DFT results

Task: estimate the HSE06 result for Cd4HgZn3Se8 (Cm).
Answer: calculated widest gap near the Fermi level 1.352 eV and calculated gap between filled and empty levels 1.352 eV

Q: What does HSE06 give for a neutral Mg vacancy defect (v_Mg) in tetragonal FrLiMgTe₂ (I4̄m2) (25 atoms per supercell)?
A: The calculated widest gap near the Fermi level is 2.378 eV, the calculated gap between filled and empty levels is 0.205 eV, the net spin moment of the cell is 2 μB and the largest spin moment on one atom is 0.307 μB.

Q: What does r2SCAN give for Ti substituting for Hf in HfRuPdGa (I-4m2) (1 in 8)?
A: The density of states within about 0.4 eV of the Fermi level is 0.300 states/eV per atom.

Q: What does PBEsol give for the (112̄0) rhombohedral BaSnO₃ surface (R3̄) (d_slab = 5.7 Å)?
A: The ionization potential is 5.48 eV.
As measured, BaSnO3 (Pm-3m) has an ionisation energy of 7.01 eV.

Task: estimate the r2SCAN result for the (101̄0) trigonal CdGa₂HfO₆ surface (P3̄m1) (d_slab = 11.9 Å).
Answer: ionization potential 5.80 eV

Task: estimate the r2SCAN result for rhombohedral HfAuN (R3̄m).
Answer: formation energy -1.23 eV per atom

Task: estimate the RS-DDH result for Se substituting for F in LaSF (P-6m2) (1 in 18).
Answer: net spin moment of the cell 1 μB and largest spin moment on one atom 0.288 μB

Task: estimate the PBEsol result for the (010) orthorhombic TaRu₃Co₂Al₄ surface (Amm2) (d_slab = 4.2 Å).
Answer: mean distance to the nearest neighbour 2.496 Å, distance between the film's outermost nuclei 2.629 Å and shortest distance between two atoms 2.394 Å